crystal, case, theory, remark, distance of the departing oxygen atom from the attacked silicon atom [Å], Si–Cl distance (attacked atom to the molecule's Cl) [Å], distance d(Cl–H) between the molecule's Cl and the H being transferred [Å], leaving O–transferred H separation [Å]
SiO2 (amorphous), "reaction Si-O + HCl → Si-Cl + H-O of one molecule with one Si-O bond, product of attack on a representative 1.62 Å Si–O bond, attacked Si initially coordinated by 4 O, leaving O by 2 Si at 142° to that bond", r2SCAN+rVV10, a learned potential made the glass, 3.24, 2.02, 3.01, 0.97
porous OSG low-k dielectric (SiCOH) with Si:CH3 = 3:2 (represented by Si27C18O45H54), "reaction Si-O + HCl → Si-Cl + H-O of one molecule with one Si-O bond, at one 1.63 Å bond picked for a low product, with the attacked Si bonded to 3 O and 1 C, and the leaving O to 2 Si at an angle of 151° to the bond, at the transition state", r2SCAN+rVV10, the glass is a bond-switching model, 1.89, 2.38, 2.05, 0.99